First-principles data

We ran PBEsol on HSE06 geometries on tantalum incorporated on the aluminum sublattice in aluminium nitride (charge -1, spin 3/2, about Cs symmetry, nucleus: Al with 4 N at 1.85 to 1.91 Å, 5.25 Å from the atom with the most spin) (remark: sensitive to the k-mesh; the sign means little, as η is near 1) and found that its e²qQ/h of ²⁷Al is 2.58 MHz.